First-principles data

With DFT (r2SCAN), we obtain for a Si atom occupying an In lattice site (SiIn) (8-fold site) in Sr3Mg2In9 [No. 12] (1-in-18 replacement) a substitution energy of 1.1 eV.

With MS-PBEl, we obtain for Ga substituting for Au in Ni3AuC [Pm-3m] (1 in 8) (remark: doubtful: it includes the strain energy of another functional's geometry) a substitution energy of -1.4 eV.

Calculations on a Hg atom occupying a Ga lattice site (HgGa) in La3Co7Ga2 [No. 12] (1-in-6 replacement) with DFT (PBEsol) yield a substitution energy of 1.6 eV.

Calculations on Ag substituting for Cu in CaCu3Ir4O12 [Im-3] (1 in 6) with hybrid DFT (HSE06) yield a substitution energy of 1.6 eV.

Calculations on a P atom occupying an O lattice site (PO) (next to 2 Ca, 1 La and 1 Nb) in Ca2LaNbO6 [No. 146] (1-in-18 replacement) with DFT (PBEsol) yield a substitution energy of 6.3 eV.

With DFT (r2SCAN), we obtain for a vanadium atom occupying an Al lattice site in cubic AlP (1-in-27 replacement) a substitution energy of 1.2 eV.

Calculations on a Se atom occupying a S lattice site (SeS) (site 1 of 4) in Hf2ZrNbS8 [No. 164] (1-in-24 replacement) with mBEEF (remark: doubtful: it includes the strain energy of another functional's geometry) yield a substitution energy of 0.5 eV.

Calculations on a Cu atom occupying an Ir lattice site (CuIr) in Ta4Ir [No. 87] (1-in-5 replacement) with DFT (PBEsol) yield a substitution energy of 2.0 eV.

With rVV10, we obtain for a Mn atom occupying a Mg lattice site (MnMg) (next to 4 Ir, 4 Mg and 3 Si) in ordered Mg1.5Zn0.5IrSi [No. 156] (1-in-12 replacement) (remark: doubtful: it includes the strain energy of another functional's geometry) a substitution energy of 1.0 eV.

With SevenNet-l3i5 (machine-learned potential), we obtain for a B atom occupying a C lattice site (BC) in Mo2PtC [No. 164] (1-in-9 replacement) a substitution energy of -0.2 eV.

Calculations on an In atom occupying a Mg lattice site (InMg) in Sr3Mg2Cu2As4 [No. 164] (1-in-8 replacement) with hybrid DFT (HSE06) (remark: doubtful: it includes the strain energy of another functional's geometry) yield a substitution energy of 1.9 eV.

Calculations on a Te atom occupying a Sb lattice site (TeSb) (site 2 of 4) in CdGa4Sb4Se [No. 8] (1-in-12 replacement) with DFT (LDA) (remark: doubtful: it includes the strain energy of another functional's geometry) yield a substitution energy of 0.3 eV.

Calculations on As substituting for S in HgIn4P4S [R3m] (1 in 4) with DFT (PBEsol) yield a substitution energy of 1.5 eV.

Calculations on a Cr atom occupying a Mo lattice site (Cr_Mo) (site 2 of 3) in Mo3VSe3Te5 [No. 156] (1-in-9 replacement) with rVV10 yield a substitution energy of 0.7 eV.

With rev-vdW-DF2, we obtain for an Y atom occupying a Ca lattice site (YCa) (8-fold site) in Ca2Ir2GaSi [No. 99] (1-in-8 replacement) (remark: doubtful: it includes the strain energy of another functional's geometry) a substitution energy of -0.4 eV.

With MS-B86bl, we obtain for a Re atom occupying a Co lattice site (ReCo) in L12 TaCo3 [No. 221] (1-in-24 replacement) (remark: doubtful: it includes the strain energy of another functional's geometry) a substitution energy of 1.0 eV.

Calculations on a C atom occupying a Ge lattice site (CGe) in ordered Hf0.5Ti4.5Ge3 [No. 149] (1-in-12 replacement) with SOGGA (remark: doubtful: it includes the strain energy of another functional's geometry) yield a substitution energy of 2.2 eV.

Calculations on Al substituting for S (site 2 of 3) in ZrS3 [P21/m] (1 in 36) with PET-OMat-S+D3(BJ) (machine-learned potential) yield a substitution energy of 0.8 eV.

With hybrid DFT (HSE06), we obtain for an Al atom occupying a Ge lattice site (AlGe) in Ca2GeS4 [No. 40] (1-in-4 replacement) (remark: doubtful: it includes the strain energy of another functional's geometry) a substitution energy of 0.1 eV.

Calculations on a P atom occupying a Te lattice site (PTe) (next to 3 Cd and 1 Hg) in ordered Mg0.2Cd0.2Hg0.6Te [No. 8] (1-in-15 replacement) with rSCAN (remark: doubtful: it includes the strain energy of another functional's geometry) yield a substitution energy of 1.4 eV.

Calculations on a Cd atom occupying a Zn lattice site (CdZn) in Mg3AuZn2 [No. 123] (1-in-8 replacement) with r2SCAN+rVV10 (remark: doubtful: it includes the strain energy of another functional's geometry) yield a substitution energy of 0.0 eV.

With DFT (r2SCAN), we obtain for a F atom occupying a N lattice site (FN) in InN (1-in-18 replacement) (remark: doubtful) a substitution energy of -1.8 eV.

With r2SCAN+rVV10, we obtain for a Cr atom occupying a Fe lattice site (CrFe) (site 2 of 4) in Fe13Ge3 [No. 221] (1-in-26 replacement) (remark: doubtful) a substitution energy of 0.9 eV.

Calculations on a Cu atom occupying a Ni lattice site (CuNi) (next to 5 Co, 4 Ni and 3 Pd) in Co4Pd3Ni3 [No. 8] (1-in-9 replacement) with PET-OMat-S (machine-learned potential) yield a substitution energy of 0.1 eV.

With DFT (PBEsol), we obtain for a Sb atom occupying a Sn lattice site (SbSn) in HfPd9Sn2 [No. 123] (1-in-4 replacement) a substitution energy of 0.6 eV.

With r2SCAN+D3(BJ), we obtain for a P atom occupying a S lattice site (PS) (site 7 of 9) in ordered Hf0.6Zr0.4S1.8Se0.2 [No. 156] (1-in-27 replacement) a substitution energy of 3.1 eV.

With DFT (r2SCAN), we obtain for Ta substituting for Y in AlB2-type YB2 [P6/mmm] (1 in 8) a substitution energy of -0.5 eV.

With hybrid DFT (HSE06), we obtain for a Sr atom occupying a Rb lattice site (SrRb) in ordered Rb0.5Na0.5MgP [No. 99] (1-in-8 replacement) (remark: doubtful: it includes the strain energy of another functional's geometry) a substitution energy of 0.1 eV.

Calculations on Br substituting for S (site 1 of 3) in HfPt2S3Se3 [P3m1] (1 in 12) with DFT (LDA) (remark: doubtful: it includes the strain energy of another functional's geometry) yield a substitution energy of 0.9 eV.

With SevenNet-0+D3(BJ) (machine-learned potential), we obtain for a Te atom occupying an I lattice site (TeI) in SbSeI [No. 14] (1-in-12 replacement) a substitution energy of 1.1 eV.

Calculations on a Si atom occupying an Al lattice site (SiAl) in PtCu2Al [No. 119] (1-in-8 replacement) with DFT (r2SCAN) yield a substitution energy of 0.9 eV.

With r2SCAN+D3(BJ)-ATM+SOC, we obtain for a Lu atom occupying a Ru lattice site (LuRu) in B20 RuSi (1-in-16 replacement) a substitution energy of 1.1 eV.